Computed values

We ran r2SCAN on Ga₃Co₂Mn in P3̄m1 and found that its magnetization M is 0.83 μB per atom.
When CuIrGd in Imma is calculated with r2SCAN (remark: the magnetic order is undecided), the magnetization M is 2.38 μB per atom.
We ran r2SCAN on PrCu2Al in Cmcm (remark: 4f moments left out) and found that its magnetization M is 0.00 μB per atom.
We ran r2SCAN on Li3V5O8 in R-3m and found that its magnetization M is 0.10 μB per atom.
We ran r2SCAN+rVV10 on TcIn₇Hg₁₆Ag₈Se₃₂ in P1 (remark: the magnetic order is undecided) and found that its magnetization M is 0.00 μB per atom.
When CrTlO₃ in Pnma is calculated with r2SCAN+U+rVV10, the magnetization M is 0.00 μB per atom.
We ran r2SCAN+rVV10 on SnIn₂Te in Cmcm and found that its magnetization M is 0.00 μB per atom.
We ran r2SCAN on HfSc₅C₄ in C2/m and found that its magnetization M is 0.11 μB per atom.
When Ti₁₅ThSr₈Ba₈O₄₈ in Imm2 is calculated with r2SCANh, the magnetization M is 0.00 μB per atom.
We ran r2SCAN on Mg15Zn in P-6m2 and found that its magnetization M is 0.00 μB per atom.
We ran r2SCAN on Ga₃Cu₂Na in Cmcm and found that its magnetization M is 0.00 μB per atom.
When ordered BaZr₀.₇₅Ti₀.₂₅O₃ in Im3̄m is calculated with r2SCAN+rVV10, the magnetization M is 0.00 μB per atom.